{"formula": "GeOSe", "sg": "P4̄", "xc": "DFT-r2SCAN", "energy spacing of the two uppermost valence bands [eV]": 0.00}
{"formula": "Sn₂Sr₃As₄", "sg": "P2₁/c", "xc": "r2SCAN+rVV10", "energy spacing of the two uppermost valence bands [eV]": 0.11}
{"formula": "TiCaBaO₄", "sg": "P2₁/m", "xc": "DFT-r2SCAN", "energy spacing of the two uppermost valence bands [eV]": 0.18}
{"formula": "Mo₂WTe₂Se₄", "sg": "P3m1", "xc": "r2SCAN+rVV10", "energy spacing of the two uppermost valence bands [eV]": 0.49}
{"formula": "Ac₂TeS₂", "sg": "P3̄m1", "xc": "r2SCAN+rVV10", "energy spacing of the two uppermost valence bands [eV]": 0.22}
{"formula": "C₂O₃F₆", "sg": "P1̄", "xc": "r2SCAN+rVV10", "energy spacing of the two uppermost valence bands [eV]": 0.08}
{"formula": "AuKCsH₃", "sg": "P6₃/mmc", "xc": "DFT-r2SCAN", "energy spacing of the two uppermost valence bands [eV]": 0.06}
{"formula": "C₇H₇N₃OS", "sg": "P1̄", "xc": "r2SCAN+rVV10", "energy spacing of the two uppermost valence bands [eV]": 0.12}
{"formula": "AlPSe₄", "sg": "I222", "xc": "r2SCAN+rVV10", "energy spacing of the two uppermost valence bands [eV]": 0.68}
{"formula": "MgHgCd2S4", "sg": "I-42m", "xc": "r2SCAN+rVV10", "energy spacing of the two uppermost valence bands [eV]": 0.00}
{"formula": "C₂₆H₂₈O₂S₄", "sg": "P1̄", "xc": "r2SCAN+rVV10", "energy spacing of the two uppermost valence bands [eV]": 1.17}
{"formula": "CaAsSe3", "sg": "P1", "xc": "r2SCAN+rVV10", "energy spacing of the two uppermost valence bands [eV]": 0.25}
{"formula": "SnCaK₂Te₄", "sg": "I4̄2m", "xc": "r2SCAN+rVV10", "energy spacing of the two uppermost valence bands [eV]": 0.03}
{"formula": "C15H14BrNO2", "sg": "P-1", "xc": "r2SCAN+rVV10", "energy spacing of the two uppermost valence bands [eV]": 0.08}
{"formula": "C₅H₅BrCuIN₂", "sg": "P2₁/c", "xc": "r2SCAN+rVV10", "energy spacing of the two uppermost valence bands [eV]": 0.00}
{"formula": "CsNa2VSe4", "sg": "I-42m", "xc": "r2SCAN+rVV10", "energy spacing of the two uppermost valence bands [eV]": 0.00}